monoclinic Mo4Nb in C2/m, #12
functional: optB88-vdW
DOS near EF (about ±0.2 eV): 0.542 states/eV per atom

VSSe in Cm, on the lattice of MoSSe
functional: LDA
DOS near EF (about ±0.2 eV): 0.784 states/eV per atom
spin polarization near the Fermi level: -18.44 %
largest single-site spin moment (m_max): 0.603 μ_B